DFT results

Ba3 I2 Se4 (C2/c, monoclinic) by HSE06 -> calculated least direct gap 2.71 eV, calculated band gap with spin-orbit coupling 2.49 eV, calculated least direct gap with spin-orbit coupling 2.67 eV